Computed values

Compound, Space group, Case, Theory, Remark, Result, lab value
AlGa3N4, "Cm, no. 8", +2% biaxial strain in the (001) plane, HSE06@PBE, -, calculated bandgap 3.14 eV, "Al0.25Ga0.75N (alloy): optical gap 4.2 eV (film, nanostructure, 10 K, approximate absorption edge, waveguide layer in GaN quantum dot heterostructure, photoluminescence excitation)"
BaSrZr2O6, Fm-3m, -, SevenNet-0+D3(BJ) (machine-learned potential), without LO-TO splitting, highest phonon wavenumber at q = 0 (without LO–TO splitting) 824 cm^-1, -
Cs2Ge2Cl3I3, P-4m2, -, PET-OMAD-S (machine-learned potential), -, cell volume per atom 34.5 Å³ per atom, -
AlGaN2, "P3m1, no. 156", +0.8% biaxial strain in the (0001) plane, GW (G0W0@PBE), -, calculated bandgap 4.11 eV, -
Co2Ni2PdPt3, "Pmm2, no. 25", -3% biaxial strain in the (100) plane, revTPSS, -, total magnetic moment per atom 0.85 μ_B/atom, -
Mg2SnGeO6, R3, -2% biaxial strain in the (11-20) plane, rigid-ion Morse (force field), -, cell volume per atom 10.1 Å³ per atom, -
Ca2ZrTiO6, P4/mmm, -, DFT (PBEsol), -, cell volume per atom 12.5 Å³ per atom, -
Co5NiTi4, "P4/mmm, no. 123", -, DFT (r2SCAN), -, total magnetic moment per atom 0.55 μ_B/atom, -
Ga2O2Se, "I4/mmm, no. 139", -, SevenNet-0 (machine-learned potential), -, min. optical phonon freq. at Γ (imag. as negative) -131.1 cm^-1, -
hexagonal YAlO3, P63/mmc, -, HSE06@PBE, -, calculated bandgap 5.42 eV, -
HgMg3, "Pm-3m, no. 221", on the lattice of Mg3In, DFT (r2SCAN), doubtful, avg. Fermi velocity vF 10.45 10⁵ m/s, -
S4Se4Sn3Zr, "P-3m1, no. 164", -, r2SCAN+D3(BJ), -, cell volume per atom 24.5 Å³ per atom, -